Calculated properties

Within HSE06-D3(BJ)//r2SCAN+rVV10, the etch step (*Ge)2(*GeCl)SiCl → the surface without it + SiCl2(g) (SiCl2 leaving, with its neighbour's Cl; Ge in place of three of the site's Si neighbours) on Si(100) 2×1 with both atoms of every dimer bearing one Cl (surface area of 1.18 nm² per cell) (remark: not checked against measurements; for the first to leave a perfect terrace) is found to have a ΔE to the adsorbed final state, prior to desorption of 3.75 eV.